First-principles data

copper [Fm3̄m], pair of substitutional cobalt (replacing copper) and interstitial boron atoms, 108-site cell, d_pair = 3.06 Å, 3 host neighbors in common, CN(B–Cu) = 6; r2SCAN meta-GGA; change in the relaxation volume on pairing: -0.1 Å³; largest displacement of a host atom: 0.17 Å; Bader charge of Co: 0.23 e; shortest Co-Cu distance: 2.53 Å; displacement of Co off the lattice site: 0.00 Å; Bader charge of B: -0.24 e